Within rev-vdW-DF2, the band of the Si-O stretch of OH bonded to Si (mixed with the motion of the slab's own bonds; the higher in wavenumber of 2 such; 2 modes per cell) at the reacting site after the step O-SiMe3* + AlMe3 → O-AlMe2* + SiMe4 (earlier: SiMe3(NMe2) binds at O-H and loses NMe2 as HNMe2) on low-cristobalite SiO2(101) (single-silanol coverage: 4.9 nm⁻²) (1.6 nm² cell) (remark: such values missed their lab check in r2SCAN+rVV10; the product may have lower forms) is found to have a harmonic wavenumber (intensity-weighted mean) of 951 cm-1. The band of the symmetric Si-Cl stretch of Cl bonded to Si (one mode per cell) at the reacting site after the step SiH2Cl2(g) → SiHCl2* + H* (at the two atoms of one dimer (bare Ge and bare Ge)) on clean Ge(001)-2×1 (2.6 nm² cell) was studied in DFT-PBEsol (remark: the product may have lower forms), where its harmonic wavenumber equals 506 cm-1. Within r²SCAN+rVV10, the band of the skeletal bend at CH bonded to two C and two Ru (mixed with the skeletal bend at CH bonded to two C and Ru; Ru-C stretch of CH bonded to two C and Ru; one mode per cell) at the reacting site before the step C5H5* → C5H4* + H* (earlier: Cp is adsorbed alone) on pristine Ru(0001) (1.0 nm² cell) (remark: such values missed their lab check in r2SCAN+rVV10) is found to have a harmonic wavenumber of 601 cm-1 and a harmonic wavenumber with D in place of H of 508 cm-1. The band of the Al-C stretch of CH3 bonded to Al and Hf (mixed with the Al-O stretch of OH bonded to Al and Hf; one mode per cell) at the reacting site after the step O-H* + AlMe3 → O-AlMe2* + CH4 on hydroxylated m-HfO2(-111) with 2.3 terminal and 2.3 bridging OH groups per nm² (1.3 nm² cell) was studied in rev-vdW-DF2 (remark: such values missed their lab check in r2SCAN+rVV10; the product may have lower forms), where its harmonic wavenumber equals 515 cm-1. The band of the Ga-O stretch of OH bonded to Ga (the higher in wavenumber of 2 such; one mode per cell) at the reacting site before the step O-H* + WF6 → O-WF5* + HF on a-InGaZnO4 surface at a coverage of 6.9 OH/nm² (1.2 nm² cell) was studied in rev-vdW-DF2 (remark: such values missed their lab check in r2SCAN+rVV10; one small patch, and a learned potential made the glass), where its harmonic wavenumber equals 641 cm-1. Within r²SCAN+rVV10, the band of the Al-O stretch of OH bonded to two Al (mixed with the Al-O stretch of OH bonded to two Al and Ru; one mode per cell) at the reacting site after the step O-H* + Ru(EtCp)2 → O-Ru(EtCp)* + EtCpH on surface-hydroxylated α-Al2O3(0001) with bridge-bonded OH at an areal density of 15.3 nm⁻² (1.4 nm² cell) (remark: such values missed their lab check in r2SCAN+rVV10; the product may have lower forms; less sure, as it couples to atoms that were held) is found to have a harmonic wavenumber of 626 cm-1. The band of the rock of CH3 bonded to O (2 modes per cell) at the reacting site before the step OMe* → O* + CH3* (earlier: OMe is adsorbed alone) on pristine Mo(110) (1.1 nm² cell) was studied in r²SCAN+rVV10 (remark: such values missed their lab check in r2SCAN+rVV10), where its harmonic wavenumber (intensity-weighted mean) equals 1161 cm-1 and its harmonic wavenumber with D in place of H equals 903 cm-1. The band of the symmetric C-H stretch of CH3 bonded to N (2 modes per cell) at the reacting site after the step SiMe3(NMe2) → SiMe3* + NMe2* on bare GaN(10-10) (1.0 nm² cell) was studied in rev-vdW-DF2 (remark: the product may have lower forms), where its harmonic wavenumber (intensity-weighted mean) equals 2841 cm-1.